Calculated properties

one Ir adatom on free-standing monolayer 1H-MoS2 with a 21.8° pentagon-heptagon tilt boundary containing Mo-Mo bonds, where it lands, in a periodic sheet of 120 atoms / HSE06+rVV10 on r2SCAN+rVV10 geometries (remark: the cell has a second, opposite boundary; the spin state depends on the k-mesh) / E_HOMO − E_vac (atom side): -5.79 eV / lowest unoccupied molecular orbital (LUMO) energy with respect to the vacuum on the atom's side of the sheet: -5.09 eV
free-standing (101) slab of polar orthorhombic (Pca21) ZrO2 with 6 cation layers, polar axis c, with 1 × (OH⁻ added on the positive face and H⁺ added on the negative face) per 37 Å² cell / r2SCAN+rVV10 (remark: not checked against measurements) / surface energy γ (mean of both faces, relative to the crystal and free H2O at 0 K): 1.40 J/m2 / ΔE vs. bulk m-phase (P21/c) and free H2O at 0 K: 574.6 meV per cation / bulk energy of the parent phase with respect to monoclinic P21/c bulk: 34.8 meV per cation / H2O uptake energy of the bare film, normalised to the number of charge pairs placed on its faces (negative if favourable): -3.028 eV
Ru-site Ti in the Σ5 (310)/[001] symmetric tilt GB of RuAl with the CsCl structure, 3.55 solute atoms per nm² / r²SCAN / shortest titanium-ruthenium distance: 2.44 Å / shortest titanium-aluminum distance: 2.66 Å / nearest-neighbour Ti–Ti spacing (minimum): 2.98 Å / solute-induced expansion normal to the boundary (relative to the clean boundary): 0.10 Å
amorphous HfO2 with 6.7 OH per nm², HfCl4 adsorbed on a full inhibitor layer of aniline (bound by aniline + OH* → C6H6N* + H2O; 4.2 per nm²), less one molecule per cell,, 1.19 nm² cell / r2SCAN+rVV10 (remark: not checked against measurements; it binds more strongly between the inhibitors; one patch of a glass that a learned potential made) / E_ads of the molecule (negative = bound): -0.80 eV